scalar-relativistic LDA predicts that a single gas-phase pair of neutral Cr and Lu atoms (pair energy minus the sum of the isolated-atom energies, lowest state found) (remark: not checked against measurements) has an E_int at R = 1.3 Å of 24.07 eV, an E_int at R = 1.4 Å of 13.50 eV, an E_int at R = 1.5 Å of 7.268 eV, an E_int at R = 1.6 Å of 3.249 eV, an E_int at R = 1.8 Å of -0.295 eV and an E_int at R = 2 Å of -1.239 eV.

rev-vdW-DF2 gives Co(acac)3 adsorbed on Co/Si-terminated CoSi(100) (acac: acetylacetonate) (remark: this method missed its lab check) a binding energy to the surface (negative if bound) of -2.16 eV and a ΔEf [Co(s), CH4(g), H2O(g), H2(g) reference] of 13.80 eV.

LAK on r²SCAN geometries predicts that an O atom (bonded to 2 In and 1 Ga at 1.92 to 2.10 Å) in a-In–Ga–Zn–O with cation ratio In:Ga:Zn = 2:2:1 (no defects, quench #3) (remark: such values missed their lab check; a learned potential made the glass) has a ¹⁷O C_Q of 4.16 MHz.

LAK gives CuLi2Sn2 in I41/amd (relaxed using the r2SCAN functional) a ρλ along the a axis at constant λ of 15.6 ×10⁻¹⁶ Ω m², a c-axis ρ₀λ figure of merit in the constant-mean-free-path approximation of 19.4 ×10⁻¹⁶ Ω m² and a ρλ product (constant mean free path, from the direction-averaged conductivity) of 16.7 ×10⁻¹⁶ Ω m².

ωB97M-V//PBE0-D3(BJ) gives the gas-phase reaction AlH2(OtBu) → AlH2 + OtBu (remark: not checked against measurements) a bond dissociation enthalpy at 298 K of 493.2 kJ/mol, a free energy change ΔG for the reaction at 298 K, 1 bar of 445 kJ/mol, a free energy change ΔG for the reaction at 500 K, 1 bar of 411 kJ/mol and a free energy change ΔG for the reaction at 700 K, 1 bar of 377 kJ/mol.

binary-encounter-Bethe (BEB) theory on Hartree-Fock orbitals with an ωB97M-V threshold gives gaseous Zr(O)H2 (name: dihydridooxozirconium) (remark: not checked against measurements; Hartree-Fock's electronic state may differ from DFT's) a peak electron-impact TICS of 6.97 Å² and an electron ionization (EI) cross-section peak energy of 72 eV.

transition-state theory on r²SCAN+rVV10 gives H2O adsorbed on a full inhibitor layer of 3-hexyne (bound by hexyne → C6H9* + ½ H2; 3.2 per nm²) on pristine Ru(0001) (cell footprint 1.57 nm², gas pressure set to 10 Pa) (remark: this method missed its lab check on layers' densities and losses) a log10 of the equilibrium fractional coverage of the molecular (non-dissociated) precursor state at 250 °C, ignoring its reactions of -9.0.

r²SCAN+rVV10//rev-vdW-DF2 predicts that Ru(OH) adsorbed on the (100) facet of RuAl with Al as the terminating layer (remark: the same calculation in rev-vdW-DF2 missed its lab check) has an E_f [reference phases: Ru(s), H2O(g), H2(g)] of 0.92 eV.